| Crystal | Case | Method | Remark | Result |
|---|---|---|---|---|
| HfO₂(001) (monoclinic, aminated, 3.8 bridging NH₂ + 3.8 bridging OH per nm²) | O atom (bonded to C, and to Hf of the surface; accepting an H bond from N) of intact adsorbed CO2, adsorbed at a surface density of 0.95 × 10¹⁴ per cm² | r²SCAN+rVV10 | the surface is metastable, as it has a lower form; at best metastable, as a reacted form is lower | O-C bond distance 1.28 Å; interatomic distance of the O-Hf bond (adsorbate to substrate) 2.18 Å; H···A distance as acceptor A in N–H···A 2.27 Å; perpendicular height above the outermost heavy atom of the adsorbate-free substrate 0.8 Å |
| bare Cu(111) | O atom (bonded to C, and to 3 Cu of the surface) of intact adsorbed OCH3, coverage 1.14 per nm² | r²SCAN+rVV10 | - | O-C bond distance 1.43 Å; interatomic distance of the O-Cu bond (adsorbate to substrate) 2.00 Å; perpendicular height above the outermost heavy atom of the adsorbate-free substrate 1.3 Å |